First-principles data

Calculations on the reaction Ir(cod)(Cp)* → Ir(cod)* + (Cp)* on Ir(111) precovered with 1.2 (Cp) per nm² (1.61 nm² cell, cod: 1,5-cyclooctadiene) with harmonic transition-state theory on optB88-vdW//rev-vdW-DF2 (remark: the same calculation in rev-vdW-DF2 missed its lab check on clean surfaces' barriers; DFT didn't follow the whole path; may be too fast, as any rise to the separated fragments isn't counted) yield a 200 °C forward rate constant, log10(k/s⁻¹) of 0.9, a 300 °C forward rate constant, log10(k/s⁻¹) of 2.9 and a 400 °C forward rate constant, log10(k/s⁻¹) of 4.3.

With harmonic transition-state theory on RPBE//rev-vdW-DF2, we obtain for MoO₂F₂* → MoOF₂* + O* on Mo(110) precovered with 7.1 CH₃/nm² (supercell area of 1.12 nm²) (remark: may be too fast, as any rise to the separated fragments isn't counted) a 200 °C forward rate constant, log10(k/s⁻¹) of 5.3, a 300 °C forward rate constant, log10(k/s⁻¹) of 6.7, a 400 °C forward rate constant, log10(k/s⁻¹) of 7.7 and a log10(sr) at 300 °C, with sr the reactive sticking coefficient without blocking by the layer of -5.4.

With harmonic transition-state theory on r2SCAN+rVV10//rev-vdW-DF2, we obtain for the reaction chd* → cyclo[CH2CHCHCHCHCH]* + H* on Rh(111) precovered with 1.9 (MeCp) per nm² (1.57 nm² cell, chd: 1,3-cyclohexadiene) (remark: the same calculation in rev-vdW-DF2 missed its lab check on clean surfaces' barriers; the saddle is mainly another motion than the bond's breaking; the slab's lower magnetic state isn't used; may be too fast, as any rise to the separated fragments isn't counted) a 200 °C forward rate constant, log10(k/s⁻¹) of 9.3, a 300 °C forward rate constant, log10(k/s⁻¹) of 9.9 and a 400 °C forward rate constant, log10(k/s⁻¹) of 10.4.

Calculations on HCOOH(a) → HCOO(a) + H(a) on the Ru(0001) surface with a preadsorbed fluorine density of 11.8 atoms/nm² (supercell area of 1.02 nm²) with harmonic transition-state theory on optB88-vdW//rev-vdW-DF2 (remark: the same calculation in rev-vdW-DF2 missed its lab check on clean surfaces' barriers) yield a 200 °C forward rate constant, log10(k/s⁻¹) of -5.3, a 300 °C forward rate constant, log10(k/s⁻¹) of -2.2, a 400 °C forward rate constant, log10(k/s⁻¹) of 0.0, a base-10 logarithm of the per-site reverse rate constant in s⁻¹ at 300 °C and unit coverages of 7.5 and a log10(sr) at 300 °C, with sr the reactive sticking coefficient without blocking by the layer of -7.5.

With harmonic transition-state theory on RPBE//rev-vdW-DF2, we obtain for dissociation of adsorbed cyclo[CH₂CH₂CH₂CH₂CH₂CH] into adsorbed cyclo[CH₂CH₂CH₂CH₂CHCH] and adsorbed H on the Mo/Si-terminated tetragonal MoSi₂(110) slab (remark: the barrier may be too low, as DFT didn't follow the whole path) a 200 °C forward rate constant, log10(k/s⁻¹) of 5.9, a 300 °C forward rate constant, log10(k/s⁻¹) of 7.3, a 400 °C forward rate constant, log10(k/s⁻¹) of 8.2 and a base-10 logarithm of the per-site reverse rate constant in s⁻¹ at 300 °C and unit coverages of 7.1.

Calculations on the RuAl(100) surface reaction AlH(CH₃)₂* → Al(CH₃)₂* + H* (Al-terminated slab, 14.9 at./nm² of preadsorbed Al) (supercell area of 1.07 nm²) with harmonic transition-state theory on rev-vdW-DF2 (remark: this method missed its lab check on clean surfaces' barriers; the barrier may be too high, as the path starts above the reactants' lowest state; the layer is metastable) yield a 200 °C forward rate constant, log10(k/s⁻¹) of 9.2, a 300 °C forward rate constant, log10(k/s⁻¹) of 9.8, a 400 °C forward rate constant, log10(k/s⁻¹) of 10.2, a base-10 logarithm of the per-site reverse rate constant in s⁻¹ at 300 °C and unit coverages of 10.5 and a log10 of the reaction probability per incident gas molecule at 300 °C of 0.0.

Calculations on the reaction Pt(CH3)2(CO)2* + H* → Pt(CH3)(CO)2* + CH4* on Si-terminated PtSi(011) (axes b < a < c) precovered with 2.5 H per nm² (supercell area of 1.58 nm²) with harmonic transition-state theory on RPBE//rev-vdW-DF2 (remark: it may split as it lands; may be too fast, as any rise to the separated fragments isn't counted) yield a log10 of the site-normalized forward rate constant in s⁻¹ at unit coverages, 200 °C of -0.6, a log10 of the site-normalized forward rate constant in s⁻¹ at unit coverages, 300 °C of 1.8 and a log10 of the site-normalized forward rate constant in s⁻¹ at unit coverages, 400 °C of 3.5.

With harmonic transition-state theory on RPBE//rev-vdW-DF2, we obtain for the elementary step CHNHC* → CHNC* + H* at the Co/Si-terminated (110) surface of CoSi₂ a 200 °C forward rate constant, log10(k/s⁻¹) of 7.9, a 300 °C forward rate constant, log10(k/s⁻¹) of 8.8, a 400 °C forward rate constant, log10(k/s⁻¹) of 9.5 and a base-10 logarithm of the per-site reverse rate constant in s⁻¹ at 300 °C and unit coverages of 9.5.

Calculations on loss of one H atom from adsorbed C₂H₄ to the surface, forming CH₂CH* and H*, on Al-terminated NiAl(100) with harmonic transition-state theory on rev-vdW-DF2 (remark: this method missed its lab check on barriers) yield a 200 °C forward rate constant, log10(k/s⁻¹) of 0.5, a 300 °C forward rate constant, log10(k/s⁻¹) of 2.7, a 400 °C forward rate constant, log10(k/s⁻¹) of 4.2, a base-10 logarithm of the per-site reverse rate constant in s⁻¹ at 300 °C and unit coverages of 2.7 and a log10 of the reaction probability per incident gas molecule at 300 °C of 0.0.